Computed values

formula	system	theory	remark	cation interlayer distance d_1,2, counted from the surface and averaged over the two sides of the slab [angstrom]	cation interlayer distance d_2,3, counted from the surface and averaged over the two sides of the slab [angstrom]	cation interlayer distance d_3,4, counted from the surface and averaged over the two sides of the slab [angstrom]	cation interlayer distance d_4,5, counted from the surface and averaged over the two sides of the slab [angstrom]	cation interlayer distance d_5,6, counted from the surface and averaged over the two sides of the slab [angstrom]
free-standing α-Ga2O3(11-20) slab (corundum, R-3c) with 10 cation layers	indices in the a, b, c = 5.0, 5.0, 13.4 Å setting, adsorbate-free	r2SCAN+rVV10	not checked against measurements	2.579	2.499	2.495	2.492	2.493